DFT results

| compound | space group | system | method | remark | result |
|---|---|---|---|---|---|
| amorphous oxide of In and Ga in the atomic ratio 1:2 | - | O atom (bonded to 3 In and 1 Ga; 3.84 Å from the defect) at interstitial H (charge -1; as a hydroxyl; nearest metals Ga at 2.4 Å, In at 2.7 Å, Ga at 2.8 Å, Ga at 3.1 Å and Ga at 3.2 Å) | r²SCAN | such values missed their lab check; a learned potential made the glass; metals trap two of the electrons, and in HSE06 such forms are almost never as stable as charge +1; includes a lasting rearrangement of the glass | C_Q(¹⁷O) 3.29 MHz; ηQ 0.41 |
| amorphous In-Ga-Zn oxide (In:Ga:Zn = 3:2:1) | - | O atom (bonded to 3 Ga; 3.34 Å from the defect) at an O vacancy holding two H (charge +2; as one H on metal and a hydroxyl; the missing O was bonded to 2 In and 1 Ga; nearest metals In at 2.0 Å, In at 2.1 Å, Ga at 2.8 Å, Ga at 3.0 Å and Ga at 3.4 Å) | r²SCAN | such values missed their lab check; a learned potential made the glass | C_Q(¹⁷O) 5.19 MHz; ηQ 0.41 |
| clean Ge(100)-p(2×2) buckled-dimer surface after addition of 3.1 O atoms per nm² | - | recoil ejection of Ge from the surface, kick along the outward normal to the Ge atom, which has 1 Ge-Ge and 3 Ge-O bonds to the surface and is outermost, 1.28 nm² cell at 0 K | r²SCAN | Bader's method divides the host's own bonds unreliably | Bader charge on the kicked Ge atom before the kick 1.26 e; average Bader charge on the bonded Ge neighbours prior to recoil 1.00 e |
| MgZnSe2 | P-4m2 | point defect Re_Mg, chemically ordered alloy, elemental reservoirs (Δμi = 0 for all species) | r2SCAN+rVV10 with HSE06 band edges | not checked against measurements | midgap formation energy 5.70 eV; thermodynamically stable charge state at EF = E_VBM + Eg/2 1 e |
| ZnInGaO4 | R3m | As on Zn's site, ordered model, charge +3, no free-carrier scattering, 1e20 defects/cm³ | r2SCAN + T-matrix and Boltzmann transport | this method missed its lab check on dopants that give free carriers; the defect's scattering is probably a little low; the real, disordered material conducts heat much less well | average inverse relaxation time for phonon-defect scattering at 0.5 THz (force-constant change ΔK only) 0.11 ns⁻¹; average inverse relaxation time for phonon-defect scattering at 1 THz (force-constant change ΔK only) 2.6 ns⁻¹ |
| AlN(10-10) with NH2 and H coadsorbed one per site on all first-layer Al and N atoms respectively | - | band of the Hf-N stretch of N bonded to two C and Hf (mixed with the rock of CH3 bonded to N; 2 modes per cell) at the reacting site after the step N-H* + Hf(NMe2)4 → N-Hf(NMe2)3* + HNMe2, in-plane cell area of 0.9 nm² | r2SCAN+rVV10 | noisy force constants; the product may have lower forms | ω_harm (lowest mode of the band) 523 cm^-1; harmonic frequency ω of the band's highest-frequency mode 531 cm^-1 |
| Cu2Al3 | P-3m1 | off-center O on Cu's site | RPBE | not checked against measurements; a lower pair with a displaced host atom isn't counted | ΔEf relative to the most stable O site (Cu-rich limit set by E_f = 0 for a native defect) 0.04 eV |
| the reaction Ti(CH3)2(Cp)* → Ti(CH3)2* + (Cp)* on Si-terminated TiSi(210) (axes b < c < a) | - | - | optB88-vdW//rev-vdW-DF2 | this method puts whole depositions too far uphill | ΔEr (each adsorbed species calculated separately) 0.45 eV |
| H-passivated 4H-SiC(000-1), one H on each outermost C, after 4.1 H per nm² have been taken up | - | reaction 1/2 H2(g) → H(surface), surface area of 0.98 nm² per cell | HSE06//r2SCAN+rVV10 | r2SCAN+rVV10 missed its lab check on metals; a rebuilt layer, which a real surface needn't reach; on the hexagonally stacked one of this polytype's two terraces | mean ΔE_rxn from zero up to this coverage 0.37 eV; coverage-averaged reaction energy, 2.0 nm⁻² → this coverage 0.39 eV |
| 2H-molybdenum(IV) selenide | - | point defect C_i | r2SCAN+rVV10 | - | dNN(C–Se) at q = +1 1.81 angstrom |
| monoclinic ZrO2 | P21/c | Mn on Zr's site, charge -1, spin 2, about C1 symmetry, nucleus: Zr with 7 O at 2.05 to 2.28 Å, 3.13 Å from the atom with the most spin | HSE06 | - | Voronoi spin population of the atom 0.004 electrons; atomic s spin population ρs (PAW sphere) 0.002 electrons; d-orbital spin population in the atom's PAW sphere 0.002 electrons |
| zinc blende gallium(III) arsenide | - | point defect Ta_Ga, lowest-energy configuration for each charge state | HSE06 | - | defect relaxation volume for q = 0 7.8 Å³; rate of change of formation energy with (001) in-plane biaxial tensile strain at charge 0 -40 meV/%; dE_f/dε (uniaxial stress ∥ [110], tensile ε > 0, q = 0) -20 meV/% |